First-principles data

[MACE-MPA-0 (machine-learned potential)] Ni6CSn2 (P-62m): mean atomic volume = 12.4 A^3/atom
[PBE+U] TmEuNi8B2 (P6/mmm): length of lattice vector a = 5.015 Å, c-axis lattice parameter = 6.898 Å